First-principles data

Crystal  Case  Theory  Remark  ¹⁷O quadrupolar coupling constant C_Q [MHz]
low-density amorphous InGaZnO4 (5.24 g/cm³)  O atom (bonded to 1 In, 1 Ga and 1 Zn; 3.45 Å from the defect) at interstitial H (charge +1; as a hydroxyl; nearest metals In at 2.4 Å, In at 2.6 Å, Ga at 2.9 Å, Ga at 3.0 Å and Zn at 3.2 Å)  HSE06 on r²SCAN geometries  such values missed their lab check; a learned potential made the glass  5.20
amorphous In-Ga-Zn oxide (In:Ga:Zn = 4:1:1)  O atom (bonded to 2 Ga and 1 Zn; 2.53 Å from the defect) at an O vacancy holding one H (charge +1; as H on metal; the missing O was bonded to 3 In and 1 Ga; nearest metals In at 2.1 Å, Ga at 2.2 Å, In at 2.3 Å, In at 2.7 Å and Zn at 3.0 Å)  HSE06 on r²SCAN geometries  such values missed their lab check; a learned potential made the glass  4.97